Simulation summary

ZrO2 in the tetragonal P42/nmc phase with 6.25% germanium substitution on the cation sublattice (clamped to the polar phase's (001) plane at -1% biaxial strain, in its own lowest orientation, one quasi-random Zr30Ge2O64 cell) was studied in r2SCAN+rVV10, where its effective coordination number (ECN) of Ge equals 4.0, its average bond distance of Ge to its bonded neighbors equals 1.795 angstrom, its effective coordination number (ECN) of Zr equals 6.4, its average bond distance of Zr to its bonded neighbors equals 2.137 angstrom, its effective coordination number (ECN) of O equals 3.0 and its average bond distance of O to its bonded neighbors equals 2.098 angstrom.
Within r2SCAN+rVV10, polar orthorhombic Hf0.5Zr0.5O2 with Ge substituting for 6.25% of the cations ((111) film at -1% biaxial strain, one quasi-random Hf15Zr15Ge2O64 cell) is found to have an effective coordination number (ECN) of Ge of 5.5, an average bond distance of Ge to its bonded neighbors of 1.911 angstrom, an effective coordination number (ECN) of Hf of 6.5, an average bond distance of Hf to its bonded neighbors of 2.114 angstrom, an effective coordination number (ECN) of Zr of 6.6 and an average bond distance of Zr to its bonded neighbors of 2.131 angstrom.